Calculated properties

| Compound | Symmetry | Method | Average electron effective mass [m_0] |
|---|---|---|---|
| Ga3AlBAs5 | Imm2, orthorhombic | r²SCAN | 0.14 |
| SrPbZnO2ICl | Cm, monoclinic | optB88-vdW | 0.80 |
| CdMn2SnO6 | R3, rhombohedral | r²SCAN | 1.07 |
| barium hexafluoroplumbate | R-3, rhombohedral | HLE17 | 1.13 |
| MgZn2S2Se | P3m1, trigonal | r²SCAN | 0.19 |
| SrMgC4 | Cmmm, orthorhombic | r²SCAN | 0.50 |
| Y2S2Se | Immm, orthorhombic | optB88-vdW | 0.45 |
| ordered CaCu2Te1.5Se0.5 | Cm, monoclinic | mBJ | 0.29 |
| AgCuZnSiSe4 | I-4 | SOGGA11 | 0.12 |
| BiTeF | P63mc, hexagonal | GGA-PBEsol | 0.27 |
| Sr2MgS3 | P-3m1, trigonal | GGA-PBEsol | 0.42 |
| RbNa2AgSO | Pmn21 | GGA-PBEsol | 0.60 |
| LiAl2S3I | Cm | GGA-PBEsol | 0.50 |
| Mg2CdZn3O6 | P3m1, trigonal | r²SCAN | 0.29 |
| Tl2PtBr4Cl2 | I4/mmm, tetragonal | r²SCAN | 0.51 |
| ordered Hg0.25Zn0.75Se0.75Te0.25 | R3m, rhombohedral | r2SCAN+rVV10 | 0.07 |
| SnCd2Te3 | Pmn21, orthorhombic | GGA-PBEsol | 0.37 |
| Sr2AlTaO6 | I4/m | GGA-PBEsol | 0.78 |
| Li2ScGaS4 | I-4, tetragonal | GGA-PBEsol | 0.79 |
| yttrium tantalate | Cmc21, orthorhombic | SOGGA | 1.71 |
| NaMgAsO4 | I-4, tetragonal | LDA | 0.47 |
| ScAsS3Se | P1, triclinic | LDA | 0.73 |
| Rb2SnH6 | Fm-3m, cubic | r²SCAN | 0.41 |
| Mg2Zn4Se5Te | P3m1, trigonal | vdW-DF | 0.13 |